DFT results

zinc-blende AlAs (F-43m), vacancy of Al, charge -3, atom: As with 3 Al at 2.40 to 2.41 Å, 2.2 Å from the defect; r2SCAN ΔSCF (remark: such values missed their lab check); initial-state As 3d binding-energy shift with respect to the pristine crystal: -1.70 eV